With r2SCAN+rVV10, we obtain for neutral antisite aluminum on the nickel sublattice (next to 8 Al, 1 Ni and 5 Rh) in RhNiAl2 (No. 123) (24-atom cell) (remark: doubtful: the average over energy may be far from the value at the Fermi level itself, and can even change the other way) a density of states within about 0.4 eV of the Fermi energy of 0.447 states/eV per atom.